{"formula": "NiI2", "case": "sheet", "xc": "GGA-PBEsol", "remark": "not the ground state", "valence band maximum below the vacuum level [eV]": 5.0}
{"formula": "vanadium(IV) sulfide", "case": "two-dimensional crystal, keeping the TaS2 lattice", "xc": "GGA-PBE", "valence band maximum below the vacuum level [eV]": 6.0}